Calculated properties

InCu (R-3m) by PBE+SOC → calculated E_gap 0.0 eV
VTa2P3 (P-6) by r2SCAN+rVV10 → formation enthalpy -0.4 eV per atom
NiCo3Si8 (R-3m), -3% biaxial strain in the (0001) plane by PBEsol → lattice strain Δd/d0 of the (0001) planes 2.544 %
ordered SiS0.5Se1.5 (C2) by PET-OMat-S (machine-learned potential) → lowest q = 0 optical phonon frequency ν_opt (minus sign if imaginary) 54.66 1/cm
Si3Ge7 (R3m) by SCAN (remark: doubtful: it includes the strain energy of another functional's geometry) → formation enthalpy 0.0 eV per atom
beta-AuTi3 (Pm-3n) by PET-OMat-S (machine-learned potential) → formation enthalpy -0.4 eV per atom
V2CP MAX phase by LDA → formation enthalpy -0.8 eV per atom
Zn5MgO6 (P-4m2), +1.5% uniaxial strain along [100] by PET-OMAD-S (machine-learned potential) → cell volume per atom 12 Å³/atom